crystal & case & theory & remark & result \\
\hline
low-density non-crystalline InGaZnO$_4$ (mass density 5.24 g/cm³) & In atom (neighbours O at 2.02, 2.16, 2.20 and 2.38 Å; nearest metal In at 3.11 Å; 2.03 Å from the defect) with the most spin in its sphere at an O vacancy (charge +1; the missing O was bonded to 3 In and 1 Zn; nearest metals In at 1.6 Å, In at 2.0 Å, In at 2.8 Å, Zn at 2.8 Å and Zn at 3.3 Å) & HSE06 on r2SCAN geometries & a learned potential made the glass; this form is never the stable one in HSE06 & spin-up minus spin-down s-electron count in the atomic PAW sphere 0.073 electrons; p-projected spin density integrated over the atomic PAW sphere 0.061 electrons; d spin density integrated over the atom's PAW sphere 0.009 electrons \\
(Ca, F) co-doped rutile TiO$_2$ with 1 Ca replacing Ti and 2 F replacing O in 8 formula units & most stable configuration found, cell and ions fully relaxed, P1 symmetry, ideal rutile axes (a ≤ b) & r2SCAN+rVV10 & not checked against measurements; undoped rutile TiO2 comes out much too soft; includes local shifts around the defects & mean Ti polar displacement along the a axis 0.023 Å; b component of the average Ti polar displacement 0.023 Å; average Ti polar off-centering along c 0.069 Å; ionic polarisation using formal charges 14.9 μC cm⁻² \\